Task: estimate the HISS result for a Cu_Ge center in diamond-cubic Ge (net spin 1 μB at charge 0 and 2 μB at charge -1) (remark: the spin is unsure; such values missed their lab check).
Answer: emission width at 0 K (electron capture at charge 0) 0.06 eV

Q: What does r2SCAN + Kubo-Greenwood on PBEsol geometries give for amorphous-phase Al8Mo3 (melt-quenched, atoms at rest) (remark: this method missed its lab check on glasses; a learned potential made the glass)?
A: The residual resistivity is 292 μΩ cm.

Task: estimate the HSE06 at r2SCAN's lattice result for a H_i center in 4H-SiC (4H polytype, charge -1, C3v symmetry).
Answer: mean distance from H to 4 Si neighbours (for the defect's H, 96-site cell, one k-point) 1.810 Å

Task: estimate the HSE result for a dangling bond on nitrogen bridging two silicon atoms, with hydrogen introduced, near the interface of a Si2N2O film on (001)-oriented Si (0.4 Å into the amorphous Si2N2O from interface 1) (remark: one site in one model; shallow levels aren't counted; a lower structure may be missing).
Answer: stable charge across the gap of Si 0.00 e

Task: estimate the r2SCAN+rVV10 result for a free-standing rutile (P42/mnm) TiO2(110) slab with 4 cation layers (at +2% biaxial strain, bare) (remark: this method missed its lab check).
Answer: change from the bulk in the spacing between cation layers 1 and 2 (counted from the surface, mean of both faces) 0.6 % and change from the bulk in the spacing between cation layers 2 and 3 (counted from the surface, mean of both faces) 2.1 %

Q: What does r2SCAN on r2SCAN+rVV10 geometries give for the reaction Si-O + H2 → Si-H + H-O of one molecule with one Si-O bond in methyl-terminated OSG (SiCOH) with Me/Si ≈ 0.33 (Si30C10O55H30 cell) (lowest found in a search over such bonds) (remark: barely checked against measurements; the glass is a bond-switching model; probably about 0.2 eV too low, to judge by coupled cluster on molecules)?
A: The transition-state energy (relative to the free gas and the empty glass) is 2.20 eV.

Q: What does LAK on r2SCAN geometries give for an O atom (bonded to 3 In and 1 Zn; to 2 In and 1 Zn without the defect; 2.78 Å from the defect) at interstitial H (charge -1; as H on metal; nearest metals Zn at 1.7 Å, In at 1.9 Å, In at 2.6 Å, Zn at 2.7 Å and In at 3.0 Å) in amorphous mixed oxide of indium, gallium and zinc in the atomic proportions 2:1:1 (remark: such values missed their lab check; a learned potential made the glass; usually not the lowest form at this charge)?
A: The quadrupole coupling C_Q of ¹⁷O is 3.31 MHz.

Q: What does scalar-relativistic Hartree-Fock give for an isolated pair of neutral P and Cs atoms (lowest electronic state found, head-on collision, by centre-of-mass energy) (remark: not checked against measurements)?
A: The distance of closest approach (at 1000 eV) is 0.579 Å and the distance of closest approach (at 3000 eV) is 0.3871 Å.